{"formula": "amorphous InGaZnO4 of low density (5.53 g/cm³)", "case": "O atom (bonded to 1 Ga and 2 Zn at 1.83 to 1.96 Å), defect-free, quenched sample 2", "xc": "r²SCAN", "remark": "such values missed their lab check; a learned potential made the glass", "quadrupole coupling C_Q of ¹⁷O [MHz]": 3.04, "field-gradient asymmetry η": 0.43}